According to GGA-PBE, CuScO2 [P3m1] has a volumetric mass density of 4.871 g/cm3, a mean NN distance of 2.024 Å, a lattice parameter a of 3.202 Å, a lattice parameter c of 5.393 Å and a mean radius of the first coordination shell around the oxygen site of 2.103 Å.
At the GGA-PBEsol level, BiAgKCsBr6 [F-43m] ((110) biaxial strain, ε = +0.75%) shows a volumetric mass density of 4.603 g/cm3, a mean NN distance of 2.990 Å, a shortest center-to-vertex distance in the K coordination polyhedron of 3.912 Å, a distance from potassium to the furthest atom in its first coordination sphere of 3.973 Å and an out-of-plane strain normal to (110) of -0.806 %.
According to GGA-PBE, Ni10ZrCa [P6/mmm] has a volumetric mass density of 7.485 g/cm3, a mean NN distance of 2.474 Å, a lattice parameter a of 4.816 Å, a lattice parameter c of 7.933 Å and a ⟨dNN⟩ (Ca site, 18-fold coordination) of 3.014 Å.
According to GGA-PBEsol, NbScSr2O6 [Pmm2] has a volumetric mass density of 5.133 g/cm3, a mean NN distance of 2.097 Å, a lattice parameter a of 4.025 Å, a unit-cell edge length b of 8.079 Å, a lattice parameter c of 4.071 Å and a ⟨dNN⟩ (Sr site, 12-fold coordination) of 2.873 Å.
At the rev-vdW-DF2 level, AgBiS2 [P3m1] shows a volumetric mass density of 5.686 g/cm3, a mean NN distance of 2.558 Å, a lattice parameter a of 4.619 Å, a lattice parameter c of 6.022 Å and a ⟨dNN⟩ (Ag site, 3-fold coordination) of 2.663 Å. Experiment gives AgBiS2 (matildite, P-3m1) a density of 6.9 g/cm³.
According to GGA-PBEsol, Sn2Ni3Ag3 [R3m] has a volumetric mass density of 9.976 g/cm3, a mean NN distance of 2.613 Å, a lattice parameter a of 4.423 Å, a lattice parameter c of 21.72 Å and a mean radius of the first coordination shell around the nickel site of 2.838 Å.
According to GGA-PBEsol, Zn2AuIrGe2 [R3m] has a volumetric mass density of 10.46 g/cm3, a mean NN distance of 2.529 Å, a lattice parameter a of 4.194 Å, a lattice parameter c of 20.81 Å and a ⟨dNN⟩ (Ir site, 8-fold coordination) of 2.534 Å.
At the GGA-PBE level, titania (TiO2) [Pnma] shows a volumetric mass density of 2.591 g/cm3, a mean NN distance of 1.843 Å, a lattice parameter a of 5.986 Å, a unit-cell edge length b of 3.775 Å, a lattice parameter c of 9.060 Å and a closest interatomic contact involving titanium of 1.787 Å. In experiments on TiO2 (rutile, P42/mnm), the density is 4.26 g/cm³ (specific gravity).